Simulation summary

## KYS2 (No. 166), (11-20) face, 6.1-Å-thick slab
r2SCAN meta-GGA results
valence band maximum below the vacuum level: 4.46 eV

## GeSi5 (Imm2), (010) surface, 17.4 Å film, hydrogen-capped
HSE06@PBE results
electron affinity χ: 3.47 eV

## YAl4N5 (No. 12), (100) face, 4.3-Å-thick slab
DFT-LDA results
remark: doubtful: it includes the strain energy of another functional's geometry
surface energy: 3.37 J/m²

## Hg2SeTe (P3m1), (11-20) surface, 4.4 Å film
HSEsol results
electron affinity χ: 3.48 eV